First-principles data

## triclinic BiZn$_4$Sb$_7$O$_{16}$ (#1)
HSE06 results
computed band gap: 3.4 eV

## orthorhombic Ba$_3$TiTe$_5$ (#44)
r2SCAN+rVV10 results
magnetization M: 0.1 μB per atom

## orthorhombic Tl$_2$AgBrCl$_2$ (#65)
r²SCAN results
atomic volume: 29 Å³/atom

## cubic Ba$_8$O$_7$ (#225)
r2SCAN+rVV10 results
remark: the magnetic order is undecided
largest site-resolved magnetic moment: 0.05 Bohr magnetons
net magnetization: 0.04 T
magnitude of the spin polarization at the Fermi level: 3 %

## cubic La$_3$Au$_3$Bi$_4$ (#220)
HSE06 results
computed band gap: 0.8 eV

## cubic Co$_5$Pt$_4$ (#225)
r²SCAN results
bulk modulus B: 226 GPa

## Sn2GeAs2 (R-3m)
optB86b-vdW results
formation energy per atom: 0.0 eV per atom

## rhombohedral Sc$_2$N (#166)
r²SCAN results
defect-free London length λ$_L$ calculated with r2SCAN, including the spin-orbit correction if any: 66 nm
clean-limit coherence length (r2SCAN, with any SOC correction): 761 nm
product λ⟨ω²⟩ of EPC constant and mean square phonon frequency in r2SCAN, with any SOC correction: 547 meV²
logarithmic moment ω$_{log}$ of the Eliashberg spectral function at the r2SCAN level, after any spin-orbit correction: 32.1 meV

## Sc2Ti2O7 (C2/m), (13-1) surface
r²SCAN results
surface energy: 1.2 J/m2

## CdGe2Se (Pmn21)
HSE06 results
formation energy per atom: -0.3 eV per atom

## D03 TaW$_3$
r²SCAN results
√⟨v_F²⟩: 8.87 10⁵ m/s

## orthorhombic Mn$_4$B$_4$H (#25)
r²SCAN results
shear modulus μ: 168 GPa
Young's modulus: 402 GPa

## orthorhombic AgAl(AsO$_4$)F (#52), temperature: 300
r2SCAN+rVV10 results
four-phonon contribution to the total scattering rate of heat-carrying phonons at 300 K (BTE, r2SCAN): 16.4 %
r2SCAN BTE mean free path Λ$_{50}$ at 50% thermal conductivity accumulation at 300 K: 1.4 nm

## rhombohedral niobium(IV) selenide (#166)
r2SCAN+D4 results
formation energy per atom: -1.0 eV per atom

## SnReO3 (R-3)
HSE06 results
computed direct band gap: 0.77 eV

## trigonal Li$_3$Ta$_2$NbIr$_3$Ga$_3$ (#156)
HSE06 results
computed band gap: 1.3 eV

## tetragonal Na$_7$SrMgPd (#99)
r²SCAN results
atomic volume: 33 Å³/atom

## tetragonal Li$_2$Mn$_2$GeAs (#99)
r²SCAN results
bulk modulus B: 41 GPa

## rhombohedral yttrium oxide fluoride (#166)
Boltzmann equation in the hybrid HSE06 results
HSE06 coherence fraction κ$_C$/(κ$_P$ + κ$_C$) at 300 K: 6.00 %
κ$_L$,max/κ$_L$,min at 300 K (HSE06, BTE): 1.53
smallest principal value of the HSE06 BTE lattice thermal conductivity tensor at 300 K: 4.61 W/mK
mean relative phonon linewidth at 300 K (HSE06): 3.1 %
orientationally averaged κ$_{ph}$ at T = 300 K from the BTE with HSE06 force constants: 6.23 W/mK

## orthorhombic iodine(I) bromide (#62)
r2SCAN+D4 results
ρ$_{calc}$: 4.72 g/cm^3
E$_{hull}$ (compound itself excluded from the hull): 19 meV per atom
experiment: IBr (orthorhombic, Cmc21): density = 4.416 g/cm³ (279 K)

## trigonal CaY$_2$Se$_3$ (#164)
r²SCAN results
formation energy per atom: -2.1 eV per atom

## cubic Li$_4$PdAu$_3$ (#229)
r²SCAN results
formation energy per atom: -0.5 eV per atom

## monoclinic Pb$_4$Bi$_3$Fe$_2$Cr$_3$O$_{16}$ (#5), temperature: 300
Boltzmann equation in PET-OMat, on a structure that the potential relaxed and DFT didn't results
remark: without scattering by spins
mean lattice thermal conductivity κ$_L$ at 300 K (BTE, machine learning potential): 0.86 W/mK
lattice thermal conductivity (LTC) along the highest-LTC direction, MLFF-based BTE, 300 K: 1.05 W/mK
smallest principal value of the MLIP-based BTE lattice thermal conductivity tensor at 300 K: 0.60 W/mK
ratio of maximum to minimum directional lattice thermal conductivity at 300 K from the Boltzmann transport equation with a machine learning interatomic potential: 1.76
direction-averaged LTC in the isotopically pure limit at 300 K (MLP-based phonon BTE): 0.86 W/mK
lattice thermal conductivity along the a axis at 300 K from the Boltzmann transport equation with a machine learning interatomic potential: 1.05 W/mK

## CaAgBiTe3 (R3m)
r2SCAN+rVV10 results
shear modulus μ: 14 GPa
Young's modulus: 38 GPa